orthorhombic NiSrS<sub>2</sub>O (space group Cmcm, orthorhombic)
functional: r²SCAN
ΔE<sub>f</sub>: -1.3 eV per atom

Mn2Zn5Ga (space group Pbam)
functional: HSE06
ΔE<sub>f</sub>: -0.1 eV per atom

orthorhombic HgZnRu<sub>2</sub>Cr (space group Pmmn, orthorhombic)
functional: PET-OMat-S (machine-learned potential)
ΔE<sub>f</sub>: 0.2 eV per atom

tetragonal NbSr<sub>2</sub>AlO<sub>6</sub> (space group I4/mmm, tetragonal), ordered P4/mmm structure with 100% unlike-atom pairs
functional: r²SCAN
ΔE<sub>f</sub>: -3.3 eV per atom

trigonal Pt<sub>3</sub>VSe<sub>4</sub>Te<sub>4</sub> (space group P3m1, trigonal), ferromagnetic order
functional: HSE06+D3(BJ)
remark: doubtful: it includes the strain energy of another functional's geometry
ΔE<sub>f</sub>: -0.5 eV per atom

trigonal Bi<sub>4</sub>In<sub>2</sub>CuAg (space group P3m1, trigonal)
functional: PET-OMat-S (machine-learned potential)
ΔE<sub>f</sub>: 0.1 eV per atom

SrTiH4 (space group R-3m)
functional: PBEsol
ΔE<sub>f</sub>: -0.4 eV per atom

tetragonal Ga<sub>3</sub>CoTi<sub>4</sub> (space group P4/mmm, tetragonal)
functional: LDA
remark: doubtful: it includes the strain energy of another functional's geometry
ΔE<sub>f</sub>: -0.5 eV per atom